Calculated properties

crystal & case & functional & remark & quadrupole coupling C_Q of ¹¹⁵In [MHz] \\
\hline
a-InGaZnO$_4$ (cooling rate 270 K/ps) & In atom (bonded to 6 O at 2.13 to 2.33 Å), pristine structure from quench run 7 & HSE06 on r2SCAN geometries & such values missed their lab check, which had only other elements; a learned potential made the glass & -194 \\